Simulation summary

* fluorine at a Σ3 (112)[1-10] symmetrical tilt grain boundary in face-centered cubic copper, 1.6 solute atoms per nm²: r²SCAN (remark: this method missed its lab check) segregation energy at the most favorable segregation site, referenced to the lowest-energy bulk Cu site (negative means segregation is favorable) -0.47 eV